pristine (-111) facet of m-HfO2, one impact of a neutral 50 eV Ne atom, normally incident, aim offset 0.1 Å from the highest Hf atom, line passing O (at the top) at 1.69 Å and Hf (0.9 Å below the top) at 0.10 Å, slab 0 K, depth origin at the host's highest atom, increasing downward, negative above; r2SCAN molecular dynamics (remark: the pseudopotentials make the closest collision's repulsion too high; the total energy wasn't well conserved; one trajectory, not a mean); potential energy gained by the system at time 491.1 fs: 5.91 eV
reaction Ru(chd)(CO)3* → Ru(chd)(CO)2* + CO* on Al/Ru-terminated RuAl(110), chd: 1,3-cyclohexadiene; harmonic transition-state theory on optB88-vdW//rev-vdW-DF2 (remark: the same calculation in rev-vdW-DF2 missed its lab check on barriers; the barrier may be too low, as DFT didn't follow the whole path); log10 of the forward rate coefficient in s⁻¹ at 200 °C: 10.7; log10 of the forward rate coefficient in s⁻¹ at 300 °C: 11.2; log10 of the forward rate coefficient in s⁻¹ at 400 °C: 11.4; log10 of the reverse rate constant in s⁻¹ at 300 °C, per site at unit coverages: 1.7; log10 γ at 300 °C, γ = reaction probability per gas-surface collision: 0.0
tetragonal BaTiO3, Mn replacing Ba; r2SCAN with HSE06 band edges (remark: the perfect host is probably unstable at 0 K; a further charge may be stable; a lower state may be missing; this method missed its lab check); lowest stable charge state: 0.00 e
anatase TiO2 in I41/amd, No. 141, Mg replacing Ti next to F replacing O, charge 0, spin 1/2, about C2v symmetry, nucleus: F with 1 Mg at 2.08 Å and 2 Ti at 2.08 Å, part of the defect, 4.25 Å from the atom with the most spin; DFT-HSE06 (remark: this charge is never the stable one; in a test radical the isotropic part was over 25% off the all-electron value); principal fluorine-19 hyperfine coupling closest to zero: -0.80 MHz; principal fluorine-19 hyperfine coupling of intermediate magnitude: -0.96 MHz; principal fluorine-19 hyperfine coupling of greatest magnitude: 1.57 MHz; core-electron contribution A1c to the ¹⁹F Fermi contact term: -0.01 MHz
initially unpassivated ZrN(100) with fluorine adsorbed to an areal density of 2.4 atoms/nm², surface area of 0.84 nm² per cell; r2SCAN+rVV10 (remark: from a provisional projection); average Zr-N back-bond ICOHP before surface modification (bonds that stay intact, surface Zr that receives 1 added F): -3.69 eV; mean ICOHP per intact Zr–N back bond in the modified surface, surface Zr carrying 1 added F: -3.26 eV
Si2H6* dissociation to 2 SiH3* on NiSi(111) (mixed Ni/Si termination) with a CH2CHCH2 coverage of 1.7 nm⁻², in-plane cell area 1.16 nm²; harmonic transition-state theory on rev-vdW-DF2 (remark: this method missed its lab check on clean surfaces' barriers; the saddle has no imaginary mode on a rigid slab; the surface itself rearranges; an earlier saddle may be higher); log10 of the reverse rate constant in s⁻¹ at 300 °C, per site at unit coverages: -1.9; log10 of the reactive uptake coefficient at 300 °C, excluding site blocking by the layer: -1.6
wurtzite AlN(0001) sandwiched between short-circuited Ru(0001) electrodes, 8 cation planes thick, hcp Ru strained to fit the film, abrupt single-domain model, with 1/3 N removed for each outermost cation at its top interface; TASK on r2SCAN+rVV10 geometries (remark: not checked against measurements; such voltages were far off in lab checks, mostly with the wrong sign); V_built-in (top-electrode minus bottom-electrode electron barrier, zero electric displacement): -1.86 V
reaction Rh(Cp)* + H* → Rh* + CpH* on Rh(100); r2SCAN+rVV10//rev-vdW-DF2 (remark: the same calculation in rev-vdW-DF2 missed its lab check; only an estimate, as no saddle converged); activation energy Ea (reference: reactants adsorbed separately): 1.53 eV
interstitial O near the interface of HfO2 on Si(001), 0.5 Å into the amorphous HfO2 from interface 1, the upper (001) face of Si against HfO2, bonded to 1 Hf + 2 Si at charge 0, bonded to 1 Hf + 1 Si at charge -2, Fermi level at the VBM of Si, against O2 molecules; HISS (remark: one site in one model; the defect moves or rebonds away from this site; not converged with the cell's size; not checked against measurements); formation energy for a defect charge of 0: -4.64 eV
gaseous SiMe3(OiPr), name: isopropoxytrimethylsilane; binary-encounter-Bethe (BEB) theory on G0W0 levels//ωB97X-D3(BJ) (remark: not checked against measurements); incident electron energy at maximum ionization cross section: 74 eV
Cl elimination from adsorbed SiH3Cl to adsorbed SiH3 on Si-terminated PtSi(011) (lattice axes b < a < c) carrying 17.7 Pt/nm², in-plane cell area 1.58 nm²; rev-vdW-DF2 (remark: this method missed its lab check on clean surfaces' barriers; the path may rise further; only an estimate, as no saddle converged; further bonds break past the saddle; the top lies below the separated reactants or products); apparent activation barrier, referenced to the gas-phase reactant: -0.60 eV
non-crystalline InGaZnO4 with OH, rearranged, then with added HCl at an areal density of 0.9 nm⁻², recoil ejection of Cl from the surface, T = 0 K, cell area A = 1.16 nm², E_recoil = 4.817 eV, outward and ⊥ surface, outermost Cl bound to 1 surface In, single trajectory; r2SCAN molecular dynamics (remark: a learned potential made the glass); potential energy gained by the system at time 10.3 fs: 0.53 eV; potential energy gained by the system at time 22.3 fs: 1.38 eV; potential energy gained by the system at time 34.3 fs: 2.02 eV; potential energy gained by the system at time 47.8 fs: 2.55 eV; potential energy gained by the system at time 62.8 fs: 2.92 eV
[VO(C3H3O4)(C3H4O4)(OH)]+ (solvent: water), distorted octahedral, singlet, ligand bound by 4 carboxyl O, protonated at carboxyl O ×3; ligand, in any protonation state: malonate; B3LYP-D4/C-PCM with no outer waters; bond distance from vanadium to the nearest carboxyl oxygen of the ligand: 1.857 Å; maximum V–O(carboxyl) bond distance: 2.287 Å; V–oxo bond length: 1.564 Å; V–OH distance: 1.765 Å
gas-phase ligand exchange between ReF6 and BCl3 to form ReClF5 and BCl2F; transition-state theory with Eckart tunneling on PW6B95-D3(BJ)//ωB97X-D3(BJ) (remark: not checked against measurements; strong spin-orbit coupling is left out); base-10 logarithm of the limiting high-pressure rate constant k∞ in cm³ molecule⁻¹ s⁻¹ at 100 °C: -26.5; base-10 logarithm of the limiting high-pressure rate constant k∞ in cm³ molecule⁻¹ s⁻¹ at 200 °C: -24.0; base-10 logarithm of the limiting high-pressure rate constant k∞ in cm³ molecule⁻¹ s⁻¹ at 300 °C: -22.3; base-10 logarithm of the limiting high-pressure rate constant k∞ in cm³ molecule⁻¹ s⁻¹ at 400 °C: -21.1
Ni substituted for Cu at the (211) twin boundary of θ-phase CuAl2, solute on the Cu site 0.7 Å away from the interface plane, boundary area of 0.74 nm² per solute atom; DFT-r2SCAN (remark: not checked against measurements); bulk-to-segregation-site energy difference for the solute, substitutional in bulk CuAl2 as reference (negative = exothermic segregation): 0.18 eV
RuSi in Pm-3m, No. 221, vacancy-mediated Cr diffusion, Ru-site substitutional–vacancy pair, vacancy also on the Ru site; PBEsol on r2SCAN geometries (remark: not checked against measurements; an upper bound; sensitive to the numerical settings; activation energies built on it missed their lab check); Em (3D): 3.59 eV; highest transition-state energy among the impurity hops, referenced to the ground-state impurity–vacancy complex: 3.34 eV
Ce-substituted Pca2₁ ZrO2, 12.5% of cation sites, polar-phase (111) in-plane lattice, ε∥ = -2%, this phase in its lowest-energy epitaxial orientation, single quasirandom Zr28Ce4O64 supercell; DFT-PBEsol (remark: not checked against measurements); pseudocubic lattice parameter, shortest axis: 5.081 Å; second-longest pseudocubic lattice parameter: 5.106 Å; largest pseudocubic lattice parameter: 5.238 Å
hydrogenated amorphous silicon carbide (SiC:H) with 42% H (modelled as Si40C44H60), reaction Si-CH3 + H2S → Si-SH + CH4 of one molecule with one Si-CH3 bond, at one 1.89 Å bond picked for a low product, with the attacked Si bonded to 4 C, and the leaving C to 3 H and 1 Si at angles of 104°, 109° and 122° to the bond, before the molecule comes; r2SCAN+rVV10 (remark: the glass is a bond-switching model); q_Bader(attacked Si): 2.79 e; leaving C Bader charge: -0.72 e
IrSi in Pnma, No. 62, unsupported (001) film with a thickness of 3.14 nm, made, 40 atomic layers thick, terminated on each side by Si 0.89 Å above the next Ir plane before relaxation, current in the [010] direction at 300 K; PBEsol + non-self-consistent spin-orbit coupling on rescaled r2SCAN geometries (remark: not checked against measurements); width-normalized ballistic conductance: 26.2 G₀/nm; Sharvin conductance per unit cross section GSh/A: 0.650 ×10¹⁵ S/m²; ballistic conductance per unit area relative to bulk: 0.956; ratio of electrical conductivity to that of the bulk for a common constant relaxation time: 0.829
HfO2 on SiO2/Si(110), Hf atom (bonded to 6 O at 1.96 to 2.15 Å; 5.2 Å from the defect's centre; 1.3 Å into the amorphous HfO2 from the SiO2/HfO2 interface nearest the channel's lower face) at interstitial H (charge +1; 0.2 Å into the amorphous SiO2 from the SiO2/HfO2 interface nearest the channel's lower face) in a stack; HSE06 ΔSCF (remark: atoms' shifts narrowly missed their lab check; one small model of the interface; without the defect, a final state kept from drawing electrons into an empty level; a final state kept from drawing electrons into an empty level; the frozen core made Hf's shifts 21% too large in test molecules); Hf 4f BE shift vs. the same atom without the defect: 0.01 eV
adsorbate-free Mo(110), I atom (bonded to 3 Mo of the surface) of reacted TiI4 (split into I3Ti (on Mo) and I (on Mo)), 0.89 nm⁻² coverage; r2SCAN ΔSCF on r2SCAN+rVV10 geometries (remark: not checked against measurements; other products may be lower); core-level I 3d5/2 binding-energy shift (relative to I bonded to Ti in gaseous titanium tetraiodide, after adding the adsorbate-free surface's work function): -1.32 eV; initial-state part of the I 3d5/2 shift (relative to I bonded to Ti in gaseous titanium tetraiodide, after adding the adsorbate-free surface's work function): 0.95 eV; final-state (screening) part of the I 3d5/2 shift (relative to I bonded to Ti in gaseous titanium tetraiodide, after adding the adsorbate-free surface's work function): -2.27 eV
dissociation of adsorbed N(CH3)2 into adsorbed CH3NCH2 and H on Pt(111); rev-vdW-DF2; d(C–H) at the transition state for the bond being cleaved: 1.44 Å; magnitude of the TS imaginary frequency with the slab atoms held fixed: 712 1/cm; net QTAIM charge on the adsorbate in the transition state: 0.10 e; ZPE difference between transition state and initial state: -0.15 eV
freestanding ZrO2 membrane with (010) faces and 6 cation layers, derived from the monoclinic P21/c polymorph, biaxial strain ε = +3%, bare surfaces; r2SCAN+rVV10 (remark: this method missed its lab check); (d_1,2 − d_bulk)/d_bulk for cation planes numbered from the surface (mean over both sides of the slab): -7.6 %; (d_2,3 − d_bulk)/d_bulk for cation planes numbered from the surface (mean over both sides of the slab): 2.7 %; (d_3,4 − d_bulk)/d_bulk for cation planes numbered from the surface (mean over both sides of the slab): -0.4 %
hydroxylated α-Al2O3(1-102), with 4.1 terminal OH and 4.1 bridging OH per nm², after adsorbing 1.6 HF per nm², surface area of 1.22 nm² per cell; r2SCAN+rVV10 (remark: from a provisional projection; the starting surface has a lower form); average Al-O back-bond ICOHP before surface modification (bonds that stay intact, surface Al that receives 1 added F): -4.15 eV; mean ICOHP per intact Al–O back bond in the modified surface, surface Al carrying 1 added F: -4.44 eV